Calculated properties

Calculations on a (010) slab of HfTlS2F [P21/m, #11] (3.6 Å film) with r2SCAN+SOC (remark: doubtful: it includes the strain energy of another functional's geometry) yield a γ_surf of 0.37 J/m2. Calculations on a (010) slab of CoV5 [Cmmm, #65] (6.1 Å film) with HISS (remark: doubtful: it includes the strain energy of another functional's geometry) yield a γ_surf of 3.45 J/m2. With MACE-MPA-0 (machine-learned potential), we obtain for a (100) slab of IrRuSrSi2 [I-4m2, #119] (10.4 Å film) a γ_surf of 1.61 J/m2. Calculations on a (101) slab of Al2Pt3Nb [P4/mmm, #123] (10.9 Å film) with MACE-MPA-0 (machine-learned potential) yield a γ_surf of 1.71 J/m2. When Ta (Im-3m) is measured, the mean surface energy is 2.5 J/m² (solid at melting point). Calculations on a (311) slab of Ta [Im-3m, #229] (5.4 Å film) with vdW-DF2 (remark: doubtful: it includes the strain energy of another functional's geometry) yield a γ_surf of 2.37 J/m2. With r2SCAN+rVV10, we obtain for a (10-10) slab of PbCuY [P63mc, #186] (11.8 Å film) (remark: doubtful: it includes the strain energy of another functional's geometry) a γ_surf of 1.61 J/m2. Calculations on the (100) surface of GaAlAs2 [Imm2] (5.6 Å film) with r²SCAN yield a γ_surf of 0.30 J/m2. With TM, we obtain for a (10-10) slab of AlAuNiHf [P-3m1, #164] (3.7 Å film) (remark: doubtful: it includes the strain energy of another functional's geometry) a γ_surf of 2.54 J/m2. With mBEEF, we obtain for a (010) slab of BaC2 [C2/c, #15] (9.4 Å film) (remark: doubtful: it includes the strain energy of another functional's geometry) a γ_surf of 0.65 J/m2. Calculations on the (110) surface of HgZnSe2 [I-42d] (6.3 Å film) with HSE yield a γ_surf of 0.28 J/m2. With vdW-DF3-opt1, we obtain for a (10-10) slab of Zn4Au3Rh2 [P-3m1, #164] (11.1 Å film) (remark: doubtful: it includes the strain energy of another functional's geometry) a γ_surf of 1.69 J/m2. Calculations on the (110) surface of ZrRuSb [F-43m] (19.9 Å film) with TM (remark: doubtful: it includes the strain energy of another functional's geometry) yield a γ_surf of 1.67 J/m2. Calculations on a (001) slab of ZnCuPd3 [Cmcm, #63] (8.1 Å film) with WC (remark: doubtful: it includes the strain energy of another functional's geometry) yield a γ_surf of 1.71 J/m2. With AM05, we obtain for the (010) surface of MgMnZn6 [Amm2] (8.3 Å film) (remark: doubtful: it includes the strain energy of another functional's geometry) a γ_surf of 1.65 J/m2. Calculations on a (100) slab of Zn2BeMgO4 [I-42m, #121] (8.8 Å film) with r²SCAN yield a γ_surf of 2.91 J/m2. Calculations on a (110) slab of AlPdPtMg [F-43m, #216] (13.1 Å film) with GGA-PBEsol yield a γ_surf of 1.31 J/m2. Calculations on a (010) slab of Na3Fr2I5 [C2/m, #12] (7.4 Å film) with PET-MAD-S 1.6 (machine-learned potential) yield a γ_surf of 0.20 J/m2. Calculations on the (001) surface of RhPt3In [Cmcm] (3.9 Å film) with rev-vdW-DF2 (remark: doubtful: it includes the strain energy of another functional's geometry) yield a γ_surf of 1.91 J/m2. With MS-B86bl, we obtain for the (001) surface of Ti4GaS8 [F-43m] (14.8 Å film) (remark: doubtful: it includes the strain energy of another functional's geometry) a γ_surf of 0.19 J/m2. Calculations on a (100) slab of Pd3Pt4Fe2 [C2/m, #12] (8.2 Å film) with r²SCAN (remark: doubtful: it includes the strain energy of another functional's geometry) yield a γ_surf of 1.88 J/m2. Calculations on the (010) surface of La6P5S [C2/m] (12.6 Å film) with HSE03 (remark: doubtful: it includes the strain energy of another functional's geometry) yield a γ_surf of 1.40 J/m2. With GGA-PBEsol, we obtain for a (010) slab of CoSc2SiGe [C2/m, #12] (5.9 Å film) a γ_surf of 2.14 J/m2. Experiment gives Pd (fcc, Fm-3m) a mean surface energy of 2.1 J/m². With GGA-PBEsol, we obtain for the (111) surface of Pd [Fm-3m] (13.4 Å film) a γ_surf of 1.71 J/m2. With rMS-RPBEl, we obtain for the (110) surface of Ti5CN4 [I4/mmm] (8.4 Å film) (remark: doubtful: it includes the strain energy of another functional's geometry) a γ_surf of 1.31 J/m2. With vdW-DF-cx, we obtain for a (110) slab of Ni4IrSc5 [P4/mmm, #123] (8.8 Å film) (remark: doubtful: it includes the strain energy of another functional's geometry) a γ_surf of 1.86 J/m2. With DFT-LDA, we obtain for a (010) slab of Ni5Pt6Si [Cmmm, #65] (11.5 Å film) (remark: doubtful: it includes the strain energy of another functional's geometry) a γ_surf of 2.81 J/m2. With r²SCAN, we obtain for the (11-20) surface of ZrAuIn [P63/mmc] (4.8 Å film) a γ_surf of 1.29 J/m2. With PET-OMat-S (machine-learned potential), we obtain for the (001) surface of SrIrIn2Ga2 [Pmma] (7.3 Å film) a γ_surf of 0.57 J/m2. With HSE, we obtain for the (110) surface of Hf2ZrC3 [I4/mmm] (4.6 Å film) (remark: doubtful: it includes the strain energy of another functional's geometry) a γ_surf of 1.86 J/m2. With SevenNet-0 (machine-learned potential), we obtain for a (100) slab of SnMgP [P4/nmm, #129] (4.4 Å film) a γ_surf of 0.40 J/m2. With r2SCAN+SOC, we obtain for a (100) slab of In2Ba3Ge2 [Immm, #71] (11.2 Å film) (remark: doubtful: it includes the strain energy of another functional's geometry) a γ_surf of 0.74 J/m2. With r²SCAN, we obtain for the (110) surface of MoCr [Pm-3m] (6.3 Å film) a γ_surf of 3.26 J/m2.